DFT results

tantalum ruthenium germanide TaRu$_2$Ge, (100)-oriented film, ~8 Å thick, indexed on the ordered crystal's axes, outermost Ru replaced by Fe
functional: HSE06 hybrid DFT
remark: doubtful
E$_{vac}$ − E$_F$: 4.30 eV

IrIn2O6 (P42/mnm), (001) surface, 14.7 Å film
functional: r2SCAN meta-GGA
surface formation energy: 1.68 J/m^2

intermetallic Zr$_3$In$_2$Al (P4/mmm, tetragonal)
functional: SevenNet-0 (machine-learned potential)
Voigt–Reuss–Hill shear modulus: 19.80 GPa
Hill Young's modulus E$_H$: 55.60 GPa
elastic modulus C$_{11}$: 104.1 GPa
elastic modulus C$_{12}$: 85.80 GPa
elastic modulus C$_{13}$: 95.11 GPa
elastic modulus C$_{33}$: 119.7 GPa

terbium thallium selenide TbTlSe$_2$ (R$\bar{3}$m, rhombohedral)
functional: DFT (PBEsol)
total magnetic moment per atom: 1.50 μ_B/atom